DFT results

Task: estimate the GGA-PBEsol result for a sheet of Zr4N4Cl3Br (remark: doubtful).
Answer: ionization potential 6.5 eV